Simulation summary

Crystal & Symmetry & Method & Fermi-level DOS projected onto Zr 4d orbitals (per eV per Zr atom) & Fermi-level DOS projected onto Pd 4d orbitals (per eV per Pd atom) & Fermi-level DOS projected onto Al 3p orbitals (per eV per Al atom) \\
\hline
orthorhombic ZrPdAl & Cmcm, no. 63 & r²SCAN & 1.22 & 0.28 & 0.35 \\